## wadsleyite (Mg2SiO4) in Imma, Te substituting for Mg (site 2 of 3), 1 in 16
HSE06 hybrid DFT results
calculated max. energy gap near E<sub>F</sub>: 3.136 eV
calculated energy gap between occupied and unoccupied states: 3.136 eV
lab value: undoped Mg2SiO4 (forsterite, Pnma): band gap 8.7 eV (300 K, normal-incidence specular reflectance)

## Ba2LaRuO6 in P-1, Zr substituting for Ru, 1 in 4
PBEsol0 results
remark: not the ground state; doubtful
calculated max. energy gap near E<sub>F</sub>: 1.002 eV